Simulation summary

Calculations on SnAgNi2 in Ama2 (external pressure of 4 GPa) with PBEsol yield a calculated electronic band gap of 0.00 eV. With AM05, we obtain for Co5Nb in Cmmm (NSP calculation) a calculated electronic band gap of 0.00 eV.